Simulation summary

crystal & symmetry & case & theory & remark & result \\
\hline
CsCoS2 & Immm & -1.2% uniaxial strain along [001] & PBEsol & without LO-TO splitting & maximum zone-center phonon frequency (no LO-TO splitting) 422 1/cm \\
MoWReS5Te & Cm & - & rev-vdW-DF2 & doubtful: it includes the strain energy of another functional's geometry & alloy formation enthalpy from the Cm parent compounds Mo$_{2}$ReS$_{5}$Te and W$_{2}$ReS$_{5}$Te -6.980 meV atom⁻¹ \\